First-principles data

Compound  Space group  Case  Functional  Remark  Result
NiAl  #221  Mg diffusion by exchange with a vacancy, on Ni's site, paired with a vacancy of Ni, rich limits set by the pure elements or spontaneous vacancies, ignoring other compounds  optB86b-vdW on r²SCAN geometries  the same calculation in r2SCAN missed its lab check; an upper bound; diffusion in real samples may be far faster  activation energy of diffusion with equilibrium vacancies (Ni-rich) 3.50 eV; activation energy of diffusion with equilibrium vacancies (Al-rich) 2.44 eV
RuAl  #221  Mn diffusion by exchange with a vacancy, on Ru's site, paired with a vacancy of Ru, rich limits set by the pure elements or spontaneous vacancies, ignoring other compounds  PBEsol on r²SCAN geometries  the same calculation in r2SCAN missed its lab check; an upper bound; diffusion in real samples may be far faster  activation energy of diffusion with equilibrium vacancies (Ru-rich) 4.08 eV; activation energy of diffusion with equilibrium vacancies (Al-rich) 2.82 eV
CuAl2  I4/mcm  Hf migration by the vacancy mechanism, on Al's site, paired with a vacancy of Al, rich limits set by the pure elements or spontaneous vacancies, ignoring other compounds  RPBE on r²SCAN geometries  the same calculation in r2SCAN missed its lab check; diffusion in real samples may be far faster  activation energy of diffusion with equilibrium vacancies (Cu-rich) 1.68 eV; activation energy of diffusion with equilibrium vacancies (Al-rich) 1.90 eV
Ru  #194  W diffusion by exchange with a vacancy, on Ru's site, paired with a vacancy of Ru  RPBE on r²SCAN geometries  the same calculation in r2SCAN missed its lab check on differences between solutes  activation energy of diffusion with equilibrium vacancies 4.78 eV; activation energy of diffusion at a fixed vacancy concentration 2.13 eV